{"compound": "CdRe2O8", "space_group": "P-3m1", "method": "r²SCAN+rVV10", "magnetic moment per atom [μB/atom]": 0.00}
{"compound": "CsCuO", "space_group": "I41/acd", "method": "r²SCAN+U", "enthalpy of formation [eV per atom]": -1.09}